Simulation summary

Within r²SCAN, a (0001)-oriented surface of Pd3 Si1 Te5 (space group P31m, No. 157) is found to have a r2SCAN-calculated adsorption energy E$_{ads}$ for NH$_3$ of -1.04 eV.